RuCp2 adsorbed on bare α-Al2O3(1-102), coverage 0.82 per nm², intact by rev-vdW-DF2//r2SCAN+rVV10 (remark: not checked against measurements) => adsorption energy, defined as E(adsorbate/surface) − E(surface) − E(free adsorbate) -0.64 eV
Ir(211) precovered with 7.7 CO/nm² and bearing adsorbed Ir(C₂H₄)₂(acac), 1.82 nm² cell, acac: acetylacetonate by r2SCAN+rVV10//rev-vdW-DF2 (remark: the same calculation in rev-vdW-DF2 missed its lab check on clean surfaces) => energy of adsorption (negative = exothermic) -1.51 eV
CoCp2 adsorbed on Ge(100)-(2×1), with one Cl on each dimer atom, coverage 0.78 per nm², intact by RPBE-D3//r2SCAN+rVV10 (remark: not checked against measurements; the gap nearly closes, so it's sensitive to the cell and method) => adsorption energy, defined as E(adsorbate/surface) − E(surface) − E(free adsorbate) -1.14 eV
Co(acac)2 adsorbed on Si-terminated CoSi2(111) precovered with 6.1 Co per nm², 1.49 nm² cell, acac: acetylacetonate by optB88-vdW//rev-vdW-DF2 (remark: the same calculation in rev-vdW-DF2 missed its lab check on clean surfaces) => energy of adsorption (negative = exothermic) -3.31 eV, shift in adsorption energy vs. the clean surface (positive if weaker) -1.32 eV
SiCl4 adsorbed on Si-terminated IrSi(011) (axes b < a < c) precovered with 2.5 CH2CHCH2 per nm², 1.57 nm² cell by RPBE//rev-vdW-DF2 (remark: the same calculation in rev-vdW-DF2 missed its lab check on clean surfaces) => energy of adsorption (negative = exothermic) 0.31 eV, shift in adsorption energy vs. the clean surface (positive if weaker) 0.03 eV
W(NtBu)2(NMe2)2 adsorbed on a free monolayer of WSe2, coverage 0.66 per nm², intact by r2SCAN+rVV10 (remark: not checked against measurements) => adsorption energy, defined as E(adsorbate/surface) − E(surface) − E(free adsorbate) -0.83 eV
NO adsorbed on Mo(110) with an Cl precoverage of 8.9 nm⁻², 1.12 nm² cell by RPBE//rev-vdW-DF2 (remark: the same calculation in rev-vdW-DF2 missed its lab check on clean surfaces) => energy of adsorption (negative = exothermic) -1.03 eV, shift in adsorption energy vs. the clean surface (positive if weaker) 1.93 eV
Pt(MeCp)Me3 adsorbed on Si(111), with one Cl on each top Si atom, coverage 0.87 per nm², intact by r2SCAN+rVV10 (remark: not checked against measurements) => adsorption energy, defined as E(adsorbate/surface) − E(surface) − E(free adsorbate) -0.48 eV